{"compound": "scheelite-type scandium vanadate(1 0 1) surface", "space_group": "I4₁/a", "system": "outermost layer O, subsurface O, V and O", "method": "DFT (r2SCAN)", "energy of filled surface states above the top of the valence band [eV]": 0.45, "average surface stress (f_xx + f_yy)/2 (positive in tension) [N/m]": 2.5}
{"compound": "FeV2O4", "space_group": "I41/a", "system": "(110) surface, ending in half a plane of Fe over V2O4", "method": "r2SCAN+U", "energy of filled surface states above the top of the valence band [eV]": 0.12, "average surface stress (f_xx + f_yy)/2 (positive in tension) [N/m]": 0.3}
{"compound": "silver zinc phosphate(0 1 0) surface", "space_group": "P2₁/c", "system": "outermost layer ZnO₂, subsurface O", "method": "DFT (r2SCAN)", "energy of filled surface states above the top of the valence band [eV]": 0.26, "average surface stress (f_xx + f_yy)/2 (positive in tension) [N/m]": -0.2}
{"compound": "thortveitite-type zinc pyrophosphate(0 1 0) surface", "system": "outermost layer Zn, subsurface 2 O", "method": "DFT (r2SCAN)", "energy of filled surface states above the top of the valence band [eV]": 0.11, "offset of the empty surface band minimum below the bulk CBM [eV]": 0.38, "average surface stress (f_xx + f_yy)/2 (positive in tension) [N/m]": 0.8}
{"compound": "orthorhombic zinc silicon nitride(0 1 0) surface", "space_group": "Pna2₁", "system": "outermost layer N, subsurface ZnSi", "method": "DFT (r2SCAN)", "energy of filled surface states above the top of the valence band [eV]": 0.39, "offset of the empty surface band minimum below the bulk CBM [eV]": 0.42, "average surface stress (f_xx + f_yy)/2 (positive in tension) [N/m]": -0.7}
{"compound": "La₃BiSe₆(0 1 0) surface", "space_group": "Cmc2₁", "system": "outermost layer 3 Se, subsurface Bi", "method": "r2SCAN+rVV10", "energy of filled surface states above the top of the valence band [eV]": 0.26, "average surface stress (f_xx + f_yy)/2 (positive in tension) [N/m]": 0.5}
{"compound": "wurtzstannite copper cadmium germanium sulfide(1 2 0) surface", "system": "outermost layer Ge, subsurface CuS", "method": "DFT (r2SCAN)", "energy of filled surface states above the top of the valence band [eV]": 0.15, "average surface stress (f_xx + f_yy)/2 (positive in tension) [N/m]": 0.0}
{"compound": "ordered Ga₁.₅Al₀.₅O₃(0 1 1) surface", "space_group": "P-1", "system": "outermost layer Ga, subsurface O", "method": "DFT (r2SCAN)", "energy of filled surface states above the top of the valence band [eV]": 0.44, "average surface stress (f_xx + f_yy)/2 (positive in tension) [N/m]": -2.4}
{"compound": "cesium copper tribromide(0 1 1) surface", "space_group": "C222₁", "system": "outermost layer Br, subsurface Cu (out of CuBr), half a layer of Br, Br (out of CuBr) and Br", "method": "r2SCAN+rVV10", "energy of filled surface states above the top of the valence band [eV]": 0.13, "offset of the empty surface band minimum below the bulk CBM [eV]": 0.17, "average surface stress (f_xx + f_yy)/2 (positive in tension) [N/m]": 0.2}
{"compound": "FeHfSbO₆(1 0 0) surface", "space_group": "P4₂nm", "system": "outermost layer 3 O, subsurface FeHfSb", "method": "r2SCAN+U", "energy of filled surface states above the top of the valence band [eV]": 0.37, "average surface stress (f_xx + f_yy)/2 (positive in tension) [N/m]": 0.9}
{"compound": "Te2O5", "space_group": "P21", "system": "(102) surface, ending in TeO over 3 O", "method": "DFT (r2SCAN)", "energy of filled surface states above the top of the valence band [eV]": 0.72, "average surface stress (f_xx + f_yy)/2 (positive in tension) [N/m]": 0.5}
{"compound": "BiTa₇O₁₉(0001) surface", "space_group": "P-6c2", "system": "outermost layer half a layer of O, subsurface O", "method": "DFT (r2SCAN)", "energy of filled surface states above the top of the valence band [eV]": 0.38, "average surface stress (f_xx + f_yy)/2 (positive in tension) [N/m]": 2.5}